{"formula": "pristine Ru(0001)", "case": "reaction CoCp(CO)2 → Co(C5H5)(CO)* + CO* (CoCp(CO)2 = dicarbonyl(cyclopentadienyl)cobalt) at a full inhibitor layer of aniline (bound by aniline → C6H6N* + ½ H2; 1.9 per nm²), lateral cell area: 1.57 nm²", "xc": "r²SCAN+rVV10", "qB(reacting Co, TS) from Bader charge analysis [e]": 0.64, "qB(reacting C, TS) from Bader charge analysis [e]": 0.34}
{"formula": "AlN", "case": "Ge_Al defect, in the q = +1 charge state", "xc": "HSE06 hybrid DFT", "on-site force constant of Ge along the softest direction [eV/Å²]": 28.4, "intermediate principal value of the onsite force-constant tensor Φii of the germanium atom [eV/Å²]": 30.6, "on-site force constant of Ge along the stiffest direction [eV/Å²]": 30.6}
{"formula": "amorphous In-Ga-O with In:Ga = 1:1", "case": "O atom (bonded to 1 In and 2 Ga; to 1 In and 3 Ga without the defect; 2.02 Å from the defect) at an O vacancy (charge +2; the missing O was bonded to 1 In and 2 Ga; nearest metals Ga at 1.9 Å, In at 2.5 Å, Ga at 2.7 Å, In at 3.4 Å and Ga at 3.5 Å)", "xc": "r2SCAN meta-GGA", "remark": "not checked against measurements; a learned potential made the glass; includes a lasting rearrangement of the glass; without the cell's charged background, about 0.2 eV higher per unit of positive charge; with the core hole its sign may differ", "initial-state chemical shift of the O 1s binding energy from its mean in the defect-free film [eV]": -0.13, "change in the atom's initial-state O 1s binding energy on introducing the defect [eV]": -0.41}
{"formula": "N on S's site in free-standing monolayer 1T-PtS2", "xc": "HSE06 hybrid DFT", "remark": "such sites, shapes and spins missed their lab check", "total magnetic moment (spin only) in charge state -1 [μ_B]": 0.0, "nearest-neighbor N–Pt distance in charge state -1 [Å]": 2.12, "net Bader charge of N in the -1 charge state [e]": -0.74}
{"formula": "h-BN", "sg": "P63/mmc", "case": "Mg on B's site", "xc": "DD-RSH-CAM", "remark": "this method missed its lab check", "charge-state transition level (0/+) referenced to the VBM [eV]": 1.68, "charge-state transition level (0/+) under the CBM [eV]": 5.05, "charge-state transition level (−/0) referenced to the VBM [eV]": 2.66, "charge-state transition level (−/0) under the CBM [eV]": 4.07}
{"formula": "an adlayer of Cp on Al-terminated Al3Ta(110)", "case": "1.86 nm² cell", "xc": "rev-vdW-DF2", "work function at a coverage of 0.5 per nm² [eV]": 4.04, "q_Bader per adsorbate (average, 0.5 nm⁻²) [e]": -0.76, "work function at a coverage of 1.1 per nm² [eV]": 4.07, "q_Bader per adsorbate (average, 1.1 nm⁻²) [e]": -0.76, "work function at a coverage of 1.6 per nm² [eV]": 4.14, "q_Bader per adsorbate (average, 1.6 nm⁻²) [e]": -0.77}
{"formula": "IrSi", "sg": "Pnma", "case": "(001) slab, outer planes as cut: Si/Ir/Ir/Si at depths of 0.0/0.9/1.4/2.3 Å, axes: 5.6 × 3.3 × 6.3 Å", "xc": "RPBE//rev-vdW-DF2", "remark": "not checked against measurements", "surface formation energy [J m-2]": 1.97}
{"formula": "Al2O3 on cation-terminated In0.5Ga0.5As(001)", "case": "O atom (bonded to 1 Al at 1.78 Å, 1 Ga at 1.86 Å and 1 In at 2.14 Å; 0.3 Å into the In0.5Ga0.5As from the interface) in a stack", "xc": "HSE06 ΔSCF", "remark": "atoms' shifts narrowly missed their lab check; one small model of the interface; the alloy is an ordered stand-in; includes this model's interface dipole", "O 1s CLS vs. mean BE inside a-Al2O3 [eV]": -1.24}